First-principles data

Li₂IrOsO₆ (R3)
functional: PET-OMat-S (machine-learned potential)
shear modulus (Hill average): 76.58 GPa
Young's modulus (Hill average): 197.3 GPa
elastic constant C11: 260.3 GPa
elastic constant C12: 71.80 GPa
elastic constant C13: 126.4 GPa
elastic constant C33: 230.4 GPa

Ti2N2O (Cmc21)
functional: MACE-MPA-0 (machine-learned potential)
shear modulus (Hill average): 25.72 GPa
Young's modulus (Hill average): 68.72 GPa
Poisson's ratio (Hill average): 0.336
longitudinal speed of sound in a polycrystal: 6.147 km/s
transverse speed of sound in a polycrystal: 3.057 km/s
elastic Debye temperature: 398.3 K

CdI2-type hafnium diselenide
functional: PBE+D3(BJ)
shear modulus (Hill average): 27.16 GPa
Young's modulus (Hill average): 65.39 GPa
elastic constant C11: 120.6 GPa
elastic constant C12: 23.60 GPa
elastic constant C13: 8.96 GPa

CrTaNb₄N₆ (P3m1)
functional: MACE-MPA-0 (machine-learned potential)
shear modulus (Hill average): 98.57 GPa
Young's modulus (Hill average): 268.3 GPa
elastic constant C11: 553.6 GPa
elastic constant C12: 215.6 GPa
elastic constant C13: 171.3 GPa
elastic constant C33: 673.4 GPa

ordered GaP₀.₅As₀.₅ (Pmn2₁), using the In₂PAs cell parameters
functional: DFT-r2SCAN
shear modulus (Hill average): 33.60 GPa
Young's modulus (Hill average): 61.03 GPa
Poisson's ratio (Hill average): -0.092
longitudinal speed of sound in a polycrystal: 4.059 km/s
transverse speed of sound in a polycrystal: 2.988 km/s
elastic Debye temperature: 319.2 K

In₂GaSb₃ (P3m1)
functional: DFT-r2SCAN
shear modulus (Hill average): 24.40 GPa
Young's modulus (Hill average): 62.21 GPa
elastic constant C11: 81.60 GPa
elastic constant C12: 29.91 GPa
elastic constant C13: 25.56 GPa
elastic constant C33: 88.93 GPa

Sb₂SSeTe (R3m)
functional: PBE+D3(BJ)
shear modulus (Hill average): 26.08 GPa
Young's modulus (Hill average): 64.68 GPa
elastic constant C11: 92.08 GPa
elastic constant C12: 25.86 GPa
elastic constant C13: 26.21 GPa

Be₄ReGa (F4̄3m)
functional: MACE-MPA-0 (machine-learned potential)
shear modulus (Hill average): 74.26 GPa
Young's modulus (Hill average): 201.2 GPa
elastic constant C11: 326.1 GPa
elastic constant C12: 183.4 GPa
elastic constant C44: 76.29 GPa